First-principles data

trigonal Ir3 Ru3 W2 (space group P-3m1, trigonal) (keeping the Nb<sub>2</sub>Ir<sub>3</sub>Ru<sub>3</sub> lattice) was studied in vdW-DF-C09, where its density of electronic states g(E) within roughly 0.4 eV on either side of the Fermi level equals 0.615 states/eV per atom. Sr3Sc2O7 (space group I4/mmm) (+0.75% biaxial strain in the (001) plane) was studied in SOGGA, where its density of electronic states g(E) within roughly 0.4 eV on either side of the Fermi level equals 0.894 states/eV per atom, its energy relative to the unstrained structure equals 1.053 meV per atom and its avg. in-plane stress (+ = tension) equals 1.747 GPa. orthorhombic Pd1 V6 W1 (space group Pmmm, orthorhombic) was studied in DFT-HSE06, where its density of electronic states g(E) within roughly 0.4 eV on either side of the Fermi level equals 0.577 states/eV per atom. tetragonal triiron boride (Fe<sub>3</sub>B) (space group I-42m, tetragonal) (biaxially strained by -2.4% in the (100) plane) was studied in DFT-HSE06, where its density of electronic states g(E) within roughly 0.4 eV on either side of the Fermi level equals 0.315 states/eV per atom, its electron spin polarization in an energy window around E<sub>F</sub> equals -37.56 % and its maximum local spin moment equals 3.035 μB. trigonal As3 B5 In3 N5 (space group P3m1, trigonal) was studied in r²SCAN+rVV10, where its density of electronic states g(E) within roughly 0.4 eV on either side of the Fermi level equals 0.302 states/eV per atom. orthorhombic Ga6 Ti5 (space group Cmmm, orthorhombic) was studied in mBEEF, where its density of electronic states g(E) within roughly 0.4 eV on either side of the Fermi level equals 0.644 states/eV per atom. trigonal I1 O6 Pt1 Rb1 (space group P-31m, trigonal) was studied in DFT (LDA), where its density of electronic states g(E) within roughly 0.4 eV on either side of the Fermi level equals 0.499 states/eV per atom. tetragonal Ge2 La1 Mn1 Pt1 (space group I-4m2, tetragonal) (biaxially strained by -2% in the (001) plane) was studied in DFT-HSE06, where its density of electronic states g(E) within roughly 0.4 eV on either side of the Fermi level equals 0.245 states/eV per atom and its maximum local spin moment equals 4.141 μB. monoclinic Ge1 La3 S2 (space group C2/c, monoclinic) was studied in DFT-r2SCAN, where its density of electronic states g(E) within roughly 0.4 eV on either side of the Fermi level equals 0.339 states/eV per atom. orthorhombic Ru1 S3 Sr1 (space group Pnma, orthorhombic) was studied in DFT-r2SCAN, where its density of electronic states g(E) within roughly 0.4 eV on either side of the Fermi level equals 0.537 states/eV per atom, its electron spin polarization in an energy window around E<sub>F</sub> equals -46.48 % and its maximum local spin moment equals 1.176 μB. Within AM05, cubic Cd1 Ni1 Pd1 Sc1 (space group F-43m, cubic) is found to have a density of electronic states g(E) within roughly 0.4 eV on either side of the Fermi level of 0.630 states/eV per atom. Within DFT-PBEsol, monoclinic Ir8 Ni3 (space group C2/m, monoclinic) is found to have a density of electronic states g(E) within roughly 0.4 eV on either side of the Fermi level of 1.183 states/eV per atom. Within DFT (LDA), trigonal S2 Se4 Sn3 Te2 Ti1 (space group P3m1, trigonal) (keeping the TiMo<sub>3</sub>S<sub>2</sub>Se<sub>4</sub>Te<sub>2</sub> lattice) is found to have a density of electronic states g(E) within roughly 0.4 eV on either side of the Fermi level of 0.625 states/eV per atom. cubic Al1 Co1 Ni1 Ti1 (space group F-43m, cubic) was studied in optB86b-vdW, where its density of electronic states g(E) within roughly 0.4 eV on either side of the Fermi level equals 0.844 states/eV per atom and its electron spin polarization in an energy window around E<sub>F</sub> equals -3.58 %. Within DFT (LDA), PdPtB (space group Pmn21) is found to have a density of electronic states g(E) within roughly 0.4 eV on either side of the Fermi level of 0.272 states/eV per atom. monoclinic Cr1 Hf1 N3 Nb1 (space group C2/c, monoclinic) was studied in MS-PBEl, where its density of electronic states g(E) within roughly 0.4 eV on either side of the Fermi level equals 0.369 states/eV per atom, its electron spin polarization in an energy window around E<sub>F</sub> equals 24.93 % and its maximum local spin moment equals 2.754 μB. orthorhombic C2 Tc1 U1 (space group Pnma, orthorhombic) was studied in DFT-PBEsol, where its density of electronic states g(E) within roughly 0.4 eV on either side of the Fermi level equals 1.160 states/eV per atom. Sn2Si5C6Ge (space group R3m) was studied in DFT-r2SCAN, where its density of electronic states g(E) within roughly 0.4 eV on either side of the Fermi level equals 0.089 states/eV per atom. monoclinic Fe2 Ge1 Mn1 Si1 (space group P2/m, monoclinic) was studied in DFT-HSE06, where its density of electronic states g(E) within roughly 0.4 eV on either side of the Fermi level equals 0.350 states/eV per atom, its electron spin polarization in an energy window around E<sub>F</sub> equals -26.69 % and its maximum local spin moment equals 3.933 μB. monoclinic Cu2 Ni6 Pb11 Sn1 (space group Pm, monoclinic) was studied in r²SCAN+rVV10, where its density of electronic states g(E) within roughly 0.4 eV on either side of the Fermi level equals 0.480 states/eV per atom. FeNi2Ga (space group Fm-3m) (spins parallel) was studied in DFT-PBEsol, where its density of electronic states g(E) within roughly 0.4 eV on either side of the Fermi level equals 1.003 states/eV per atom, its electron spin polarization in an energy window around E<sub>F</sub> equals -52.44 % and its maximum local spin moment equals 2.734 μB. trigonal C3 Ge4 Si5 (space group P3m1, trigonal) ((0001) in-plane biaxial strain of +1.6%, no out-of-plane cell relaxation) was studied in LAK, where its density of electronic states g(E) within roughly 0.4 eV on either side of the Fermi level equals 0.066 states/eV per atom. monoclinic Li7 Mn5 O12 (space group P2/m, monoclinic) ((100) in-plane biaxial strain of -3%, no out-of-plane cell relaxation) was studied in DFT-HSE06, where its density of electronic states g(E) within roughly 0.4 eV on either side of the Fermi level equals 0.069 states/eV per atom, its electron spin polarization in an energy window around E<sub>F</sub> equals -100 % and its maximum local spin moment equals 2.241 μB. Within DFT-r2SCAN, NbMn2Ga (space group Fm-3m) (spins alternating (110) planes) is found to have a density of electronic states g(E) within roughly 0.4 eV on either side of the Fermi level of 0.559 states/eV per atom, a maximum local spin moment of 3.207 μB and an energy relative to the FM-initialized state of 101.9 meV per Mn atom. Within r²SCAN-L, cubic ordered Ta<sub>0.75</sub>Nb<sub>0.25</sub>FeCoGa (space group P-43m, cubic) (P = 6 GPa) is found to have a density of electronic states g(E) within roughly 0.4 eV on either side of the Fermi level of 0.477 states/eV per atom, an electron spin polarization in an energy window around E<sub>F</sub> of 84.41 % and a maximum local spin moment of 0.612 μB. Within DFT-r2SCAN, tetragonal Pt2 Sn1 Zr1 (space group P4<sub>2</sub>/mmc, tetragonal) is found to have a density of electronic states g(E) within roughly 0.4 eV on either side of the Fermi level of 0.548 states/eV per atom. Within vdW-DF3-opt2, monoclinic Cu7 Pt5 (space group Cm, monoclinic) is found to have a density of electronic states g(E) within roughly 0.4 eV on either side of the Fermi level of 0.620 states/eV per atom. Within DFT-PBEsol, cubic Co1 Ga1 Mo4 S8 (space group F-43m, cubic) is found to have a density of electronic states g(E) within roughly 0.4 eV on either side of the Fermi level of 0.497 states/eV per atom, an electron spin polarization in an energy window around E<sub>F</sub> of -19.04 % and a maximum local spin moment of 0.648 μB. Within DFT-PBEsol, orthorhombic strontium molybdenum trioxide ((001) in-plane biaxial strain of +1.6%, no out-of-plane cell relaxation) is found to have a density of electronic states g(E) within roughly 0.4 eV on either side of the Fermi level of 0.384 states/eV per atom, an energy relative to the unstrained structure of 8.502 meV per atom and an avg. in-plane stress (+ = tension) of 6.654 GPa. Mg3NbIr4 (space group I4/mmm) was studied in HISS, where its density of electronic states g(E) within roughly 0.4 eV on either side of the Fermi level equals 0.207 states/eV per atom. trigonal Al1 In5 N3 Sb3 (space group P3m1, trigonal) was studied in DFT-PBEsol, where its density of electronic states g(E) within roughly 0.4 eV on either side of the Fermi level equals 0.348 states/eV per atom. Within DFT-PBEsol, orthorhombic Hg2 Se3 Sn5 Te4 (space group Imm2, orthorhombic) is found to have a density of electronic states g(E) within roughly 0.4 eV on either side of the Fermi level of 0.370 states/eV per atom.